r²SCAN run on InAs (space group F-43m) doped with 6.6×10²⁰ cm⁻³ S occupying 3.7% of the As sublattice, periodic dopants (q = 0), undoped r2SCAN+rVV10 cell (remark: the same calculation in HSE06 missed its lab check) finished: relative shift in the optical (conductivity) effective mass caused by the spin–orbit interaction (undoped host, rigid-band model, matched electron concentration) = 0.0 %
r²SCAN run on GaAs (space group F-43m) doped with Si to 1.4×10²¹ cm⁻³ (6.25% substitution of As), periodic charge-neutral doping, pristine r2SCAN lattice constants (remark: the same calculation in HSE06 missed its lab check) finished: change in conductivity effective mass on including SOC (pristine host, rigid-band model, same hole density) = 17 %
r²SCAN run on GaAs (F-43m) with Mg on 3.7% of the Ga sites (8.1×10²⁰ cm⁻³), periodic array of neutral dopants, at the undoped r2SCAN lattice (remark: the same calculation in HSE06 missed its lab check) finished: change in conductivity effective mass on including SOC (pristine host, rigid-band model, same hole density) = 23 %
r²SCAN run on SnO2 (P42/mnm) doped on the O site at an atomic ratio Cl/(Cl + O) = 1.56% (8.6×10²⁰ cm⁻³), periodic array of neutral dopants, at the undoped r2SCAN lattice, site symmetry mm2 (remark: the same calculation in HSE06 missed its lab check; another form is close in energy, and other methods may prefer it) finished: relative shift in the optical (conductivity) effective mass caused by the spin–orbit interaction (undoped host, rigid-band model, matched electron concentration) = 0.0 %
r²SCAN run on InP (space group F-43m) doped with 3.1×10²⁰ cm⁻³ Mg occupying 1.56% of the In sublattice, periodic dopants (q = 0), undoped r2SCAN+rVV10 cell (remark: the same calculation in HSE06 missed its lab check) finished: change in conductivity effective mass on including SOC (pristine host, rigid-band model, same hole density) = 14 %
r²SCAN run on P63mc phase of ZnO incorporating 1.2×10²¹ In atoms per cm³ in place of 2.78% of its Zn atoms, periodic charge-neutral doping, pristine r2SCAN lattice constants (remark: the same calculation in HSE06 missed its lab check) finished: relative shift in the optical (conductivity) effective mass caused by the spin–orbit interaction (undoped host, rigid-band model, matched electron concentration) = 0.0 %
r²SCAN run on heavily doped β-Ga2O3 (C2/m) in which Ge occupies 1.67% of the Ga positions (N_Ge = 6.3×10²⁰ cm⁻³), periodic array of neutral dopants, site beside 4 O, at the undoped r2SCAN lattice, site symmetry m (remark: the same calculation in HSE06 missed its lab check; another form is close in energy, and other methods may prefer it) finished: relative shift in the optical (conductivity) effective mass caused by the spin–orbit interaction (undoped host, rigid-band model, matched electron concentration) = 0.0 %
r²SCAN run on GaAs (space group F-43m) doped with 6.9×10²⁰ cm⁻³ Se occupying 3.12% of the As sublattice, periodic charge-neutral doping, pristine r2SCAN lattice constants (remark: the same calculation in HSE06 missed its lab check) finished: relative shift in the optical (conductivity) effective mass caused by the spin–orbit interaction (undoped host, rigid-band model, matched electron concentration) = 0.0 %
r²SCAN run on 3C-SiC (space group F-43m) doped with 3.0×10²¹ cm⁻³ Te occupying 6.25% of the Si sites, periodic charge-neutral doping, pristine r2SCAN lattice constants (remark: the same calculation in HSE06 missed its lab check) finished: relative shift in the optical (conductivity) effective mass caused by the spin–orbit interaction (undoped host, rigid-band model, matched electron concentration) = 0.0 %
r²SCAN run on P63mc phase of ZnO incorporating 2.6×10²¹ Y atoms per cm³ in place of 6.25% of its Zn atoms, periodic charge-neutral doping, pristine r2SCAN lattice constants (remark: the same calculation in HSE06 missed its lab check) finished: relative shift in the optical (conductivity) effective mass caused by the spin–orbit interaction (undoped host, rigid-band model, matched electron concentration) = 0.0 %
r²SCAN run on β-Ga2O3 (C2/m) with Ti on 8.33% of the Ga sites (3.2×10²¹ cm⁻³), periodic array of neutral dopants, site beside 6 O, at the undoped r2SCAN lattice (remark: the same calculation in HSE06 missed its lab check; dopant states pin the Fermi level, so the carrier count is an estimate) finished: relative shift in the optical (conductivity) effective mass caused by the spin–orbit interaction (undoped host, rigid-band model, matched electron concentration) = 0.0 %
r²SCAN run on β-Ga2O3:Ta (C2/m) with [Ta] = 1.6×10²¹ cm⁻³ (4.17% of the Ga sites), periodic array of neutral dopants, site beside 6 O, at the undoped r2SCAN lattice (remark: the same calculation in HSE06 missed its lab check) finished: relative shift in the optical (conductivity) effective mass caused by the spin–orbit interaction (undoped host, rigid-band model, matched electron concentration) = 0.0 %
r²SCAN run on Si (Fd-3m) substitutionally doped with 1.5×10²¹ cm⁻³ Al (3.12 at.%), periodic charge-neutral doping, pristine r2SCAN lattice constants (remark: the same calculation in HSE06 missed its lab check) finished: change in conductivity effective mass on including SOC (pristine host, rigid-band model, same hole density) = 1 %
r²SCAN run on InP (F-43m) with C on 1.56% of the P sites (3.1×10²⁰ cm⁻³), periodic array of neutral dopants, at the undoped r2SCAN+rVV10 lattice (remark: the same calculation in HSE06 missed its lab check) finished: change in conductivity effective mass on including SOC (pristine host, rigid-band model, same hole density) = 14 %
r²SCAN run on β-Ga2O3:F (C2/m) with [F] = 1.6×10²¹ cm⁻³ (2.78% of the O sites), periodic array of neutral dopants, site beside 3 Ga (1 of them tetrahedral), at the undoped r2SCAN lattice, site symmetry m (remark: the same calculation in HSE06 missed its lab check; another form is close in energy, and other methods may prefer it) finished: relative shift in the optical (conductivity) effective mass caused by the spin–orbit interaction (undoped host, rigid-band model, matched electron concentration) = 0.0 %
r²SCAN run on ZnO (P63mc) with F on 6.25% of the O sites (2.6×10²¹ cm⁻³), periodic array of neutral dopants, at the undoped r2SCAN lattice (remark: the same calculation in HSE06 missed its lab check) finished: relative shift in the optical (conductivity) effective mass caused by the spin–orbit interaction (undoped host, rigid-band model, matched electron concentration) = 0.0 %